Computed values

[r²SCAN+U] CoFe2(AsO4)2(OH)2·4H2O in P21/c: electron density of states mass = 26 m_e, effective density of conduction states at 300 K = 3.4e+21 per cm³, distance to the next conduction band of its spin = 0.00 eV, distance to the conduction bottom of the other spin = 0.01 eV, hole density of states mass = 19 m_e, effective density of valence states at 300 K = 2e+21 per cm³
[r²SCAN+rVV10] ThNa₂Rb₂S₄ in No. 12: electron density of states mass = 2.5 m_e, effective density of conduction states at 300 K = 9.7e+19 per cm³, distance to the next conduction band = 0.65 eV, hole mass = 3.2 m_e, hole density of states mass = 6.8 m_e, effective density of valence states at 300 K = 4.5e+20 per cm³
[DFT-r2SCAN] Pb₄AuRb₃ in No. 59: electron density of states mass = 0.77 m_e, effective density of conduction states at 300 K = 1.7e+19 per cm³, distance to the next conduction band = 0.00 eV, hole mass = 0.57 m_e, hole density of states mass = 1.8 m_e, effective density of valence states at 300 K = 5.9e+19 per cm³
[r²SCAN+rVV10] C₅H₄CoNO₃P in No. 14: electron density of states mass = 3.3 m_e, effective density of conduction states at 300 K = 1.5e+20 per cm³, distance to the next conduction band of its spin = 0.06 eV, distance to the conduction bottom of the other spin = 0.13 eV, hole mass = 30 m_e, hole density of states mass = 10 m_e